1. BaCuZnSn2 [I-4m2, no. 119]: r²SCAN Fermi-level DOS projected onto Ba 5d orbitals (per eV per Ba atom) 0.39, Fermi-level DOS projected onto Cu 3d orbitals (per eV per Cu atom) 0.12, Fermi-level DOS projected onto Zn 3d orbitals (per eV per Zn atom) 0.011, Fermi-level DOS projected onto Sn 5s orbitals (per eV per Sn atom) 0.027, Fermi-level DOS projected onto Sn 5p orbitals (per eV per Sn atom) 0.44
2. Y4NiPd3 [Pm, no. 6]: r²SCAN Fermi-level DOS projected onto Y 4d orbitals (per eV per Y atom) 0.87, Fermi-level DOS projected onto Ni 3d orbitals (per eV per Ni atom) 0.30, Fermi-level DOS projected onto Pd 4d orbitals (per eV per Pd atom) 0.10
3. Sr2ZnGe2 [C2/m, no. 12]: r²SCAN Fermi-level DOS projected onto Sr 4d orbitals (per eV per Sr atom) 0.070, Fermi-level DOS projected onto Zn 3d orbitals (per eV per Zn atom) 0.002, Fermi-level DOS projected onto Ge 4s orbitals (per eV per Ge atom) 0.014, Fermi-level DOS projected onto Ge 4p orbitals (per eV per Ge atom) 0.054
4. Ti2Zn2C [R-3m]: r²SCAN Fermi-level DOS projected onto Ti 3d orbitals (per eV per Ti atom) 0.57, Fermi-level DOS projected onto Zn 3d orbitals (per eV per Zn atom) 0.005, Fermi-level DOS projected onto C 2p orbitals (per eV per C atom) 0.080
5. MgRhIn5 [P4/mmm, no. 123]: r²SCAN Fermi-level DOS projected onto Rh 4d orbitals (per eV per Rh atom) 0.45, Fermi-level DOS projected onto In 5s orbitals (per eV per In atom) 0.11, Fermi-level DOS projected onto In 5p orbitals (per eV per In atom) 0.27
6. Sr2Au4InGe3 [P-4m2, no. 115]: r²SCAN Fermi-level DOS projected onto Sr 4d orbitals (per eV per Sr atom) 0.37, Fermi-level DOS projected onto Au 5d orbitals (per eV per Au atom) 0.12, Fermi-level DOS projected onto In 5s orbitals (per eV per In atom) 0.093, Fermi-level DOS projected onto In 5p orbitals (per eV per In atom) 0.41, Fermi-level DOS projected onto Ge 4s orbitals (per eV per Ge atom) 0.053, Fermi-level DOS projected onto Ge 4p orbitals (per eV per Ge atom) 0.51
7. Pd4AuB [C2/c, no. 15]: r²SCAN Fermi-level DOS projected onto Pd 4d orbitals (per eV per Pd atom) 0.23, Fermi-level DOS projected onto Au 5d orbitals (per eV per Au atom) 0.11, Fermi-level DOS projected onto B 2p orbitals (per eV per B atom) 0.17
8. ZnAl5 [Cm, no. 8]: r²SCAN Fermi-level DOS projected onto Zn 3d orbitals (per eV per Zn atom) 0.016, Fermi-level DOS projected onto Al 3p orbitals (per eV per Al atom) 0.26